Computed values

crystal; space group; theory; interband ε2 (0.5 eV); interband ε2 (0.75 eV); interband ε2 (1 eV); interband ε2 (1.25 eV); interband ε2 (1.5 eV); interband ε2 (2 eV)
RhPtCuZn; F-43m; r²SCAN; 39; 29; 22; 22; 23; 20